DFT (r2SCAN) gives Na2HfF6 (space group P-3m1, #164) a mean atomic volume of 14.3 Å³/atom.

DFT (r2SCAN) predicts that NdMnO3 (space group Pnma, #62) has an E_f of -2.96 eV atom⁻¹.

r2SCAN, Reuss's bound at 300 K gives CaB2C4 (space group Amm2, #38) a Reuss bulk modulus K_R at 300 K (r2SCAN) of 112.9 GPa.

r2SCAN+rVV10 predicts that Cs3Zr4Se8 (space group Pm, #6) has a mean atomic volume of 29.3 Å³/atom.

hybrid DFT (HSE06) predicts that BaSrTiSnO6 (space group Pmm2, #25) has a calculated smallest direct gap of 4.81 eV.

DFT (r2SCAN) predicts that CuGaGe2N4 (space group I-4) has a density of 6.25 g/cc, an energy relative to competing phases of 66 meV per atom and a crystal binding energy relative to isolated atoms of 4.40 eV atom⁻¹.

DFT (r2SCAN) predicts that In2(BF4)F (space group P-1) has an E_f of -2.50 eV atom⁻¹.

hybrid DFT (HSE06) predicts that Tl2HgGeTe4 (space group I-42m, #121) has a calculated smallest direct gap of 0.69 eV.

DFT-PBE gives BaLaTl2 (space group Fm-3m, #225) a net magnetic moment μ of 0.00 μ_B/atom.

DD-r2SCANH with spin-orbit coupling predicts that NaGaGeSe4 (space group I-4, #82) has a calculated VBM–CBM gap of 3.34 eV.

DFT (r2SCAN) gives LiBeB (space group Pnma, #62) a net magnetic moment μ of 0.00 μ_B/atom.

DFT (r2SCAN) gives BaSrNb2O6 (space group Fm-3m) an E_f of -3.10 eV atom⁻¹.

DFT (r2SCAN) gives K2Pt2B (space group I4cm, #108) a minimum plasma energy over polarizations of 1.58 eV, a solar absorptance α_s (flat surface) of 69 %, a LSPR quality factor −ε′/ε″ (λ = 633 nm) of 0.00, a reflectance R at λ = 633 nm of 18 %, a visible light transmission (VLT) at 10 nm film thickness of 69 % and a ΔR between polarizations at 633 nm of 13 points.

DFT (r2SCAN) gives BeC7N2 (space group I-4m2, #119) a mean atomic volume of 5.8 Å³/atom.

DFT (r2SCAN) predicts that Li5Sn (space group P6/mmm, #191) has a solar absorptance α_s (flat surface) of 50 %, a LSPR quality factor −ε′/ε″ (λ = 555 nm) of 0.00, a reflectance R at λ = 555 nm of 27 %, a visible light transmission (VLT) at 10 nm film thickness of 46 %, a ΔR between polarizations at 555 nm of 37 points and a median-to-maximum ratio of the plasma frequencies along the three principal axes of 0.97.

DFT (r2SCAN) predicts that LiLa2O2(PO4) (space group P2/c, #13) has a calculated VBM–CBM gap of 4.98 eV.

r2SCAN+rVV10 gives Zn2NF (space group Pna2_1, #33) an E_f of -1.01 eV atom⁻¹.

DFT (r2SCAN) predicts that Ni11P4 (space group P1) has a net magnetic moment μ of 0.00 μ_B/atom.

DFT (r2SCAN) gives PtZnSi (space group Pnma, #62) a width of the hyperbolic energy window of 0.00 eV, a C* (CIE L*C*h) of 2, a lightness in CIE L*a*b* colour space of 74, an a* of 2, a CIELAB yellow-blue coordinate b* of -1 and a minimum plasma energy over polarizations of 4.08 eV.

DFT (r2SCAN) predicts that Tl3NbO4 (space group P-3) has a r2SCAN-calculated ε_inf of 4.59.

DFT (r2SCAN) gives BaAg (space group Pm-3m, #221) a net magnetic moment μ of 0.00 μ_B/atom.

Boltzmann equation in r2SCAN gives dolomite-type BaTi(BO3)2 (space group R-3) (temperature: 300) a κ_l,avg at T = 300 K (r²SCAN) of 2.59 W/m-K.

r2SCAN+rVV10 predicts that HgI2 (space group P-3m1) has a net magnetic moment μ of 0.00 μ_B/atom.

an independent-particle absorption spectrum (r2SCAN, shifted to HSE06's gap) gives Sr3SnTe4 (space group I4/mmm, #139) (gap: HSE06, wavelength: 589, thickness: 500) a calculated absorption onset offset E_onset − E_g of 0.01 eV, a RI at 589 nm of 2.89 and a birefringence Δn at 589 nm of 0.126.